Relaxed structures from a DFT study of Ta on Hf's site next to a vacancy of Hf in HfZrO4 (Pc)

They can include metastable forms and reference structures, such as a clean host or a free molecule. Learned potentials proposed many of the starting structures, and made any amorphous part.

A periodic cell (Hf22O96TaZr24, charge -3), relaxed in r2SCAN:
143
Lattice="-5.2808 -10.1022 5.078 -5.2348 5.0511 -10.1561 5.2962 -5.0511 -10.1561" pbc="T T T"
Zr -0.101 -1.173 -17.775
O -1.094 -4.601 -16.571
O -1.356 0.149 -16.47
O -3.265 -2.849 -15.902
O -0.584 -2.189 -15.785
Ta 0.195 -3.925 -15.257
Hf -2.409 -1.188 -15.184
O -1.05 -4.708 -13.958
O -3.792 -0.164 -13.966
O -3.947 -5.188 -13.928
O -1.166 0.197 -13.937
O -4.565 -7.973 -13.359
O 0.737 -2.875 -13.445
O -4.519 -2.82 -13.437
O -1.928 -2.145 -13.356
O -1.923 -7.142 -12.958
Zr -2.767 -3.959 -12.785
Zr -2.762 -8.875 -12.662
Zr -5.362 -6.198 -12.746
Zr -0.173 -6.21 -12.719
Zr 2.513 -3.869 -12.701
Zr -0.132 -1.211 -12.687
Zr -2.752 1.188 -12.67
O -4.004 -10.309 -11.4
O -1.364 -9.9 -11.396
O -3.982 -5.271 -11.404
O 1.269 -5.245 -11.433
O 3.892 -4.862 -11.408
O -1.359 -4.82 -11.411
O -4.027 -0.197 -11.403
O -1.402 0.176 -11.395
O -3.308 -2.877 -10.895
O 1.923 -2.858 -10.888
O -5.952 -2.201 -10.902
O -5.944 -7.25 -10.849
O -0.67 -2.174 -10.821
O -3.317 2.159 -10.832
O -3.304 -7.974 -10.736
O -0.595 -7.169 -10.698
Hf -2.398 -6.241 -10.185
Hf -5.035 -3.878 -10.167
Hf 0.203 -3.897 -10.167
Hf -2.451 -1.205 -10.154
Hf -2.43 -11.276 -10.144
Hf -5.069 -8.931 -10.137
Hf 0.226 -8.918 -10.128
Hf 2.845 -6.236 -10.139
Hf -5.076 1.158 -10.131
O -3.816 -10.303 -8.875
O -1.18 -9.908 -8.878
O -3.79 -5.261 -8.895
O 1.454 -5.23 -8.895
O -6.396 -4.894 -8.913
O -1.182 -4.853 -8.887
O 4.064 -4.872 -8.868
O -3.806 -0.182 -8.874
O -6.473 0.166 -8.914
O -1.192 0.199 -8.879
O -4.5 -2.866 -8.396
O -7.171 -2.188 -8.419
O -1.934 -12.269 -8.338
O -4.586 -7.958 -8.293
O 0.75 -7.92 -8.331
O -7.201 -7.221 -8.326
O -1.936 -7.204 -8.293
O 3.354 -7.226 -8.291
O 0.721 -2.89 -8.326
O -1.906 -2.162 -8.322
O -4.551 2.168 -8.321
Zr -0.12 -11.272 -7.583
Zr -2.781 -8.918 -7.612
Zr -5.403 -6.227 -7.618
Zr -0.131 -6.247 -7.623
Zr -2.767 -3.878 -7.629
Zr 2.513 -3.871 -7.606
Zr -5.458 -1.217 -7.558
Zr -0.129 -1.181 -7.622
Zr -2.769 1.174 -7.612
Zr 2.506 -8.978 -7.545
Zr -8.055 -3.781 -7.511
O 1.111 -10.127 -6.451
O -4.057 -10.284 -6.329
O -1.462 -9.926 -6.332
O -9.3 -5.34 -6.32
O -4.025 -5.233 -6.349
O 1.244 -5.239 -6.336
O -6.667 -4.917 -6.343
O -1.379 -4.852 -6.341
O -3.993 -0.196 -6.295
O -1.38 0.184 -6.337
O -5.909 -2.299 -5.953
O -8.699 -2.956 -5.863
O -0.736 -12.278 -5.767
O -3.349 -7.908 -5.767
O -5.986 -7.254 -5.773
O -0.701 -7.234 -5.788
O -3.286 -2.879 -5.777
O 1.949 -2.861 -5.77
O -0.674 -2.177 -5.772
O -3.369 2.149 -5.743
Hf 0.233 -13.949 -5.076
Hf -2.472 -11.276 -5.081
Hf 0.198 -8.96 -5.069
Hf -5.1 -8.93 -5.078
Hf -7.736 -6.225 -5.076
Hf -2.437 -6.221 -5.09
Hf -5.103 -3.853 -5.103
Hf 0.202 -3.876 -5.083
Hf -2.429 -1.183 -5.079
O -3.834 -0.146 -3.858
O -3.863 -10.298 -3.807
O -1.272 -9.881 -3.83
O -9.122 -5.26 -3.807
O -3.835 -5.251 -3.817
O -6.49 -4.828 -3.81
O -1.2 -4.849 -3.825
O -1.194 0.193 -3.813
O -1.944 -12.263 -3.261
O -4.588 -7.933 -3.255
O -1.95 -7.201 -3.264
O -4.582 -2.862 -3.291
O -7.218 -7.207 -3.236
O 0.685 -2.887 -3.243
O -1.952 -2.15 -3.247
Zr -2.792 -8.915 -2.551
Zr -2.802 -3.864 -2.554
Zr -5.431 -6.212 -2.543
Zr -0.151 -6.231 -2.544
Zr -0.142 -1.172 -2.533
O -4.022 -10.296 -1.259
O -1.391 -9.908 -1.279
O -4.047 -5.231 -1.278
O -1.415 -4.852 -1.277
O -3.363 -7.903 -0.741
O -6.009 -7.251 -0.722
O -3.329 -2.871 -0.72
O -0.719 -2.201 -0.685
Hf -2.436 -11.253 0.012
Hf -5.072 -8.925 0.003
Hf -2.455 -6.218 -0.024
O -3.835 -5.25 1.235
O -3.837 -10.273 1.275
O -4.599 -7.909 1.772
